## unsupported 6-cation-layer (010) slab cleaved from ferroelectric o-HfO₂ (Pca21), polar axis c, 2×1 cell, bare, doped with 1 Ti for Hf per 53 Å² cell, dopants in the second cation layer at the face with the higher vacuum level before doping
PBEsol on r²SCAN+rVV10 geometries results
remark: not checked against measurements
solution energy E_sol referenced to rutile-phase TiO₂ and monoclinic HfO₂: -0.318 eV per Ti
change in vacuum level difference upon doping (initially higher-E_vac face minus initially lower-E_vac face): -0.13 eV

## unsupported 6-cation-layer (111) slab cleaved from ferroelectric o-ZrO₂ (Pca21), polar axis c, with 1 × (OH⁻ added on the positive face and H⁺ added on the negative face), doped with 1 Ti for Zr per 46 Å² cell, dopants in the outermost cation layer at the polarization's positive face
one-shot HSE06 on r²SCAN+rVV10 orbitals and geometries results
remark: not checked against measurements
solution energy E_sol referenced to rutile-phase TiO₂ and monoclinic ZrO₂: 0.109 eV per Ti